Calculated properties

| crystal | case | method | remark | result |
|---|---|---|---|---|
| C on Si's site near the interface of SiO2 on the polar faces of 4H-SiC | 1.4 Å into the 4H-SiC from interface 2, the C face, (000-1), of 4H-SiC against SiO2, at a site bonded to 4 C | HSE06 | one site in one model; one charge is only metastable; this method missed its lab check; includes rebonding | vertical -1 → 0 trap level referenced to the VBM of 4H-SiC 1.35 eV; reorganisation energy released in charge state 0 after vertical charge transition from -1 2.29 eV; configuration coordinate displacement ΔQ for the 0/-1 transition 7.2 amu^½ Å |
| wurtzite AlN with Mg on 16.7% of the cation sites and Ta on 8.33% of the cation sites | (0001) film at +3% biaxial strain, one quasi-random Al36Mg8Ta4N48 cell | r2SCAN+rVV10 | - | average Bader charge per Al atom 2.49 e; average Bader charge per Mg atom 1.70 e; average Bader charge per Ta atom 2.52 e; average Bader charge per N atom -2.36 e |